DFT results

formula, space group, theory, formation energy [eV/atom]
TiPtGe, P63mc, DFT-PBEsol, -0.82